HSE06 hybrid DFT predicts that the H(O) defect in hafnia (HfO2) (P4_2/nmc) (remark: the carriers may be the host's own; the host's gap may be too narrow; this method missed its lab check) has a transition level (+3/+1) above Ev of 3.32 eV and a transition level (+3/+1) below Ec of 3.00 eV.
HSE06 hybrid DFT gives the B(Ga) defect in indium gallium zinc oxide (ZnInGaO4) (R3m) (modeled as ordered, uncharged defect) (remark: its small supercell probably lowers the symmetry) an interatomic distance r(B–O) to the 5th closest O atom of 3.26 Å and a k_stretch(B–O) for the 5th nearest O of -0.8 eV/Å².
HSE06-D3(BJ)//r2SCAN+rVV10 predicts that H2 adsorbed on a full inhibitor layer of trimethoxy(phenyl)silane (bound by SiPh(OMe)3 + H* → SiC8H11O2* + CH4O; 2.1 per nm²) on amorphous SiO2 film surface with an areal OH density of 4.1/nm² (slab cell with a surface area of 1.45 nm²) (remark: r2SCAN+rVV10 missed its lab check on layers' densities and losses; one patch of a glass that a learned potential made; the slab has a lower form) has a molecular E_ads, negative for exothermic adsorption of -0.06 eV.